Simulation summary

formula	symmetry	method	remark	magnetic moment per atom [μB/atom]
PbFCl-type CaBrF	-	r2SCAN+rVV10	-	0.00
cubic Ir7Fe	Fm-3m	DFT-r2SCAN	-	0.00
triclinic PdSeIBr	P-1	r2SCAN+rVV10	-	0.00
Sr2ScHO3	I4mm	DFT-r2SCAN	-	0.00
hexagonal GaInO3	P6_3/mmc	DFT-r2SCAN	-	0.00
tetragonal CsBH4	P4/nmm	DFT-r2SCAN	-	0.00
tetragonal Ru2SrP2	I4/mmm	r2SCAN+rVV10	-	0.00
rhombohedral Ag3CuMg5Dy	R3m	DFT-r2SCAN	4f moments left out	0.00